Simulation summary

DFT (r2SCAN) run on Mo4CrW3Mn4Al4 (P-43m) (remark: not the ground state; doubtful) finished: ΔE_mix vs. F-43m MoCrMnAl and F-43m MoWMnAl = 6.003 meV per atom, VRH Poisson's ratio = 0.307, longitudinal sound velocity vl (polycrystalline) = 5.308 km s⁻¹, polycrystalline transverse sound velocity = 2.799 km s⁻¹, Debye temperature (elastic) = 378.5 K